Computed values

With HSE06, we obtain for Cd3In3P3Se2S in Cm, #8 (at p = 1 GPa) a longest Cd bond length in the first coordination shell of 2.656 Å and a ΔV/V0 of -1.577 %.